formula & symmetry & theory & calculated Eg (direct) [eV] \\
\hline
LuRbSe2 & R-3m & DFT (PBEsol) & 2.392 \\